Calculated properties

Formula  Symmetry  Functional  Result
tetragonal niobium vanadium oxide (NbVO4)  I4_1/a  r²SCAN+U  V quadrupolar coupling constant CQ (absolute value) 4.42 MHz; highest NQR transition frequency for V 0.948 MHz; Vzz at the O nucleus 1.85 ×10²¹ V/m²; oxygen electric field gradient (EFG) asymmetry parameter 0.47; O quadrupolar coupling constant CQ (absolute value) 1.14 MHz; highest NQR transition frequency for O 0.330 MHz
orthorhombic intermetallic MgHfZn6  Amm2  DFT-r2SCAN  Hf quadrupolar coupling constant CQ (absolute value) 571 MHz; highest NQR transition frequency for Hf 116 MHz
Ca2Mg2PuN4  C2/m  DFT-r2SCAN  Mg quadrupolar coupling constant CQ (absolute value) 10.7 MHz; highest NQR transition frequency for Mg 3.08 MHz
tetragonal intermetallic Ru2HfGa  P4/mmm  DFT-r2SCAN  Hf quadrupolar coupling constant CQ (absolute value) 344 MHz; highest NQR transition frequency for Hf 73.7 MHz; Vzz at the Ga nucleus -3.25 ×10²¹ V/m²; gallium electric field gradient (EFG) asymmetry parameter 0.00; Ga quadrupolar coupling constant CQ (absolute value) 13.4 MHz; highest NQR transition frequency for Ga 6.71 MHz
orthorhombic praseodymium nickel iodide (Pr2Ni2I)  Cmcm  r²SCAN+rVV10  I quadrupolar coupling constant CQ (absolute value) 212 MHz; highest NQR transition frequency for I 63.5 MHz
orthorhombic strontium aluminum telluride (SrAl2Te4)  Cccm  r²SCAN+rVV10  Al quadrupolar coupling constant CQ (absolute value) 1.37 MHz; highest NQR transition frequency for Al 0.396 MHz
tetragonal intermetallic Cu2Au4Ga  I4/mmm  DFT-r2SCAN  Ga quadrupolar coupling constant CQ (absolute value) 5.70 MHz; highest NQR transition frequency for Ga 2.85 MHz
orthorhombic intermetallic ZrTa14Nb  Cmmm  DFT-r2SCAN  Nb quadrupolar coupling constant CQ (absolute value) 20.9 MHz; highest NQR transition frequency for Nb 3.35 MHz